cubic yttria, Bi dopant on an Y site, charge -1, spin 1/2, on the Y site with 6 O at a mean 2.28 Å, about C3 symmetry, nucleus: Y with 6 O at 2.24 to 2.34 Å, 3.74 Å from the atom with the most spin, mean of 3 alike; PBEsol on HSE06 geometries (remark: this charge is never the stable one; the isotropic part lacks core polarization); ⁸⁹Y isotropic hyperfine coupling constant: -2.45 MHz; axial component b of the ⁸⁹Y hyperfine tensor (where A∥ = a + 2b): -0.71 MHz